First-principles data

formula  symmetry  functional  remark  result
Zr2AgAl  P4/mmm  r2SCAN  without LO-TO splitting  top zone-centre optical mode 302 cm^-1
SrN2 (strontium diazenide)  C2/c, monoclinic  r2SCAN  -  N(E) within ~0.2 eV of EF 0.456 states/eV per atom